Calculated properties

NH₂- and NH-covered beta-phase Si₃N₄(0001) (6.0 and 6.0 per nm², respectively), C atom (in C3NiO3; bonded to O and Ni; one of 3 alike) of the adsorbed product of the step Ni(CO)4 → Ni(CO)3* + CO, coverage 0.67 per nm² | r2SCAN on r2SCAN+rVV10 geometries (remark: the product may have lower forms; less sure, as electrons probably drifted into a level that the hole pulls down) | Bader charge of C with the core hole (hole charge included) 0.45 e | number of electrons gained by the adsorbate on core-hole formation from Bader analysis, which overestimates the charge transfer 0.20
SiO₂(101) (α-cristobalite, single SiOH: 4.9 nm⁻²), C atom (in a molecule with no bond to the surface; bonded to O and Co; one of 6 alike) of intact adsorbed dicobalt hexacarbonyl tert-butylacetylene, coverage 0.61 per nm² | r2SCAN on r2SCAN+rVV10 geometries | ground-state q_Bader(C) 1.02 e | max–min spread in initial-state C 1s chemical shifts among like atoms 0.34 eV
hydroxylated (001) face of monoclinic-phase HfO₂ bearing 7.6 bridging OH groups per square nanometer, C atom (in C4HF6; bonded to 2 F and C) of reacted hexafluorobutadiene (turned into C4HF6 (with H from the slab, on Hf and O)), coverage 0.95 per nm² | r2SCAN on r2SCAN+rVV10 geometries (remark: other products may be lower) | ground-state q_Bader(C) 1.16 e
bare a-Al₂O₃, C atom (in C2H5; bonded to 3 H and C) of reacted ZnEt2 (split into C2H5Zn (on O) and C2H5 (on Al)), coverage 0.90 per nm² | r2SCAN on r2SCAN+rVV10 geometries (remark: one small patch, and a learned potential made the glass; other products may be lower) | ground-state q_Bader(C) -0.02 e | Bader charge of C with the core hole (hole charge included) -1.10 e | number of electrons gained by the adsorbate on core-hole formation from Bader analysis, which overestimates the charge transfer 0.12
4H-silicon carbide in No. 186, Ga atom occupying a Si lattice site adjacent to an interstitial H atom (Ga_Si–Hᵢ), 4H polytype, charge 0, on the Si site with 4 C at 1.89 to 1.90 Å, atom: C with 1 H at 1.10 Å and 3 Si at 1.87 to 1.89 Å, 1.1 Å from the defect | r2SCAN meta-GGA | C Bader charge q (ground state) -2.04 e | Bader charge difference Δq of C (defective minus pristine crystal) 0.73 e